{"formula": "α-cristobalite SiO2(101) with 4.9 single silanols per nm²", "case": "band of the torsion of OH bonded to Hf (one mode per cell) at the reacting site after the step Hf-O-H* + AlMe3 → Hf-O-AlMe2* + CH4 (earlier: HfCl4 binds at O-H and loses Cl as HCl, then H2O replaces the grafted group's Cl with OH, releasing HCl (three times)), 1.6 nm² cell", "xc": "r2SCAN+rVV10", "remark": "the product may have lower forms; less sure, as it couples to atoms that were held", "proportion of the band due to the named motion [%]": 75}
{"formula": "adsorbate-free Ru(0001)", "case": "band of the antisymmetric deformation of CH3 bonded to two Ru (mixed with the umbrella of CH3 bonded to two Ru; the higher in wavenumber of 2 such; one mode per cell) at the reacting site after the step AlMe3 → AlMe2* + Me*, 1.0 nm² cell", "xc": "r2SCAN+rVV10", "remark": "the product may have lower forms", "proportion of the band due to the named motion [%]": 71}
{"formula": "(-111) facet of monoclinic HfO2 hydroxylated to 2.3 terminal and 2.3 bridging OH sites per nm²", "case": "band of the bend of CH bonded to two C and Ru (mixed with the C-C stretch of CH bonded to two C and Ru; the highest in wavenumber of 4 such; one mode per cell) at the reacting site after the step O-H* + Ru(EtCp)(dmpd) → O-Ru(EtCp)* + Hdmpd (dmpd = 2,4-dimethylpentadienyl), 1.3 nm² cell", "xc": "r2SCAN+rVV10", "remark": "the product may have lower forms", "proportion of the band due to the named motion [%]": 33}
{"formula": "adsorbate-free Ir(111)", "case": "band of the bend of CH bonded to two C and Ru (mixed with the C-C stretch of CH bonded to two C and Ru; the highest in wavenumber of 5 such; one mode per cell) at the reacting site after the step Ru(EtCp)2 → C14H17Ru* + H* (Ru(EtCp)2 dissociates at a C-H bond of an ethyl's CH3), 1.0 nm² cell", "xc": "r2SCAN+rVV10", "remark": "the product may have lower forms", "proportion of the band due to the named motion [%]": 45}